First-principles data

Calculations on a Br-on-As substitution in cubic gallium arsenide (net charge +2 e) with GGA-PBEsol yield a d_Br–Ga (4 nearest Ga) of 2.77 Å and a spring constant along the Br–Ga axis for each of the 4 nearest Ga atoms of 0.4 eV/Å².